Calculated properties

According to DFT (PBE), fcc gold has a bulk elastic modulus of 141 GPa. In the lab, it shows a bulk modulus of 173 GPa (fcc).
According to DFT (PBEsol), HfZr2O6 (C2) has a bulk elastic modulus of 32 GPa.
According to MACE-MPA-0 (machine-learned potential), ZrTaCSi (R3m) has a bulk elastic modulus of 130 GPa.
At the SevenNet-0 (machine-learned potential) level, Fe13Sn3 (Pm-3m) shows a bulk elastic modulus of 114 GPa.
According to MACE-MPA-0 (machine-learned potential), TiZrGe (Cmcm) has a bulk elastic modulus of 117 GPa.
According to DFT (PBE), LuYO3 (P3m1) has a bulk elastic modulus of 149 GPa.
At the SevenNet-0 (machine-learned potential) level, PtPdNi2 (I4/mmm) shows a bulk elastic modulus of 210 GPa.
At the PET-OMat-S (machine-learned potential) level, TiCo6Ge3Si3 (P-6m2) shows a bulk elastic modulus of 185 GPa.